With HSE06 on r2SCAN+rVV10 geometries, we obtain for Zn/Ge co-doped rocksalt GaN with 4.17% Zn and 4.17% Ge on the cation sites (no applied stress, one SQS realization with cell contents Ga44Zn2Ge2N48) (remark: not checked against measurements) a highest filled level relative to the wurtzite phase's (aligned at the anions) of 0.17 eV and a lowest empty level relative to the wurtzite phase's (aligned at the anions) of -1.28 eV.